First-principles data

According to r2SCAN, Cu2ZnPd [Fm-3m] (remark: doubtful: the cell and its end members may not have kept one structure) has an energy relative to the composition-weighted average of CuZn and CuPd in their Pm-3m forms of -59.47 meV/atom.